Computed values

a freestanding polar orthorhombic (Pmn2_1) HfO2 (011) slab with 8 cation layers (orientation given for a 3.4 × 5.1 × 3.8 Å bulk cell, uncapped, face labels follow the film's initial, as-cut polarization) was studied in r2SCAN+rVV10 (remark: not checked against measurements; the film left that phase as it relaxed, and what it became depends on the search; the phase may yet survive in DFT; a lower form may have been missed), where its surface excess energy per unit area relative to the parent crystal, averaged over both sides equals 1.022 J m-2, its total energy relative to the bulk m-phase (P21/c) equals 283.1 meV per cation and its vacuum level offset ΔE_vac (positive polar face minus negative polar face) equals 0.00 eV.
One impact of a neutral 25 eV Ar atom on Mo(110), with half a layer of O in threefold hollows (2×1) (incidence: normal, impact parameters: 0.72 Å (O, 1.1 Å above origin) and 0.97 Å (Mo, 0.1 Å below origin), slab temperature: 0 K, depth origin: topmost host atom, positive downward) was studied in r2SCAN molecular dynamics (remark: one trajectory, not a mean), where its change in potential energy ΔU at t = 1.2 fs equals -0.02 eV, its change in potential energy ΔU at t = 7.1 fs equals 0.13 eV, its change in potential energy ΔU at t = 13.1 fs equals 1.59 eV, its change in potential energy ΔU at t = 19.5 fs equals 6.64 eV, its change in potential energy ΔU at t = 29.1 fs equals 12.74 eV and its change in potential energy ΔU at t = 36.9 fs equals 14.12 eV.
Within r²SCAN, a Mo vacancy in a stack of amorphous Al2O3 between Mo(110) electrodes (within the electrode, d = 4.4 Å from interface 1, site with 14 Mo bonds, 8.9×10¹³ cm^-2) (remark: one site in one model; not checked against measurements) is found to have a formation energy at the electrode's Fermi level (against bcc Mo) of 3.17 eV.
C on the O site in magnesium oxide (charge-neutral, N↑ − N↓ = 2) was studied in HSE06 (partly with r2SCAN force constants) + T-matrix and Boltzmann transport (remark: the same calculation in r2SCAN missed its lab check; leaves out scattering by the defect's spin or reorientation; the change in the bonds probably reaches beyond the atoms calculated), where its defect density threshold for 10% suppression of κph at T = 300 K equals 5.4e+19 per cm³ and its defect density threshold for 50% suppression of κph at T = 300 K equals 8.1e+20 per cm³.
Within transition-state theory on ωB97M(2)//PBE0-D3(BJ), the gas-phase reaction SbH2(OtBu) → SbH + tBuOH (remark: not checked against measurements; the products need a change of spin) is found to have a base-10 logarithm of the high-pressure limiting rate constant (in s⁻¹) at 200 °C of -8.0, a base-10 logarithm of the high-pressure limiting rate constant (in s⁻¹) at 300 °C of -4.3 and a base-10 logarithm of the high-pressure limiting rate constant (in s⁻¹) at 400 °C of -1.6.
In on C's site in C (space group Fd-3m) (in its lowest form at each charge) was studied in HSE06, where its donor level (+/0) above Ev equals 0.71 eV, its shift per unit pressure of the (+1/0) defect level measured from the valence band edge, ET − EV equals 1 meV/GPa and its pressure coefficient of the energy separation from the (+1/0) level up to the CBM equals 4 meV/GPa.
HfCl4 adsorbed on a full inhibitor layer of butylphosphonic acid (bound by BuPO3H2 + OH* → PC4H10O3* + H2O; 3.4 per nm²), less one molecule per cell, on amorphous SiO2 with 4.1 OH per nm² (1.45 nm² cell) was studied in rev-vdW-DF2//r2SCAN+rVV10 (remark: not checked against measurements; one patch of a glass that a learned potential made; the slab has a lower form), where its adsorption energy of the intact molecule, negative when bound equals -1.99 eV.
Within LDA + Kubo-Greenwood on PBEsol geometries, randomly placed Os vacancies in OsAl (space group Pm-3m) (6.1 per 100 lattice sites, or 12% of the Os sites, atoms at rest, averaged over directions) (remark: not checked against measurements; spin-orbit coupling, which is left out, would probably raise it) is found to have a residual resistivity ρ0 of 47.0 μΩ-cm and a residual resistivity per unit defect concentration of 7.7 μΩ cm per % of sites.